First-principles data

* Sc4Ga3Si (space group Pmm2), Ge at the Si position (GeSi), substitution level 1/4: HSE substitution energy E_sub -0.13 eV
* tetragonal Cu2CdGeSe4, Cl at the Se position (ClSe), substitution level 1/16: BEEF-vdW (remark: doubtful: the moment doesn't fit the electron count, so bands are partly filled on this k-mesh) net spin magnetization integrated over the cell 0.849 μ_B, largest on-site spin moment 0.139 μ_B